Calculated properties

beta-Ga2O3 in C2/m, Ca on Ga's site next to Hf on Ga's site, charge +1, spin 1/2, on the Ga site with 6 O at a mean 2.00 Å and the Ga site with 6 O at a mean 2.00 Å, about C1 symmetry, nucleus: Ga with 4 O at 1.80 to 1.91 Å, 1.91 Å from the atom with the most spin / PBEsol on HSE06 geometries / nuclear quadrupole coupling constant (NQCC) of gallium-69 28.5 MHz / net spin within the atom's Voronoi cell -0.003 electrons
gallium(III) nitride (GaN), B–Zn complex (BGa–ZnGa), charge 0, spin 1/2, about C1 symmetry, nucleus: Ga with 4 N at 1.89 to 1.95 Å, 1.94 Å from the atom with the most spin / DFT-HSE06 / nuclear quadrupole coupling constant (NQCC) of gallium-69 -19.3 MHz / EFG asymmetry parameter η 0.84 / net spin within the atom's Voronoi cell -0.005 electrons / s contribution to the site's PAW-sphere spin magnetisation -0.005 electrons / l = 1 component of the spin population in the atom's PAW sphere -0.011 electrons / d-projected spin magnetization within the atom's PAW sphere 0.009 electrons